DFT results

Compound  Space group  Case  Method  Result
Cu2PS4  I-42m  -  r2SCAN meta-GGA  largest site-resolved magnetic moment 0.20 Bohr magnetons; μ$_{0M}$ 0.07 T; Fermi-level spin polarization magnitude 64 %; E(lowest non-FM order) − E(FM) 8 meV per magnetic atom
fluorite-type SrCl2  Fm-3m  (111) surface  r2SCAN meta-GGA  specific surface energy 0.23 J/m²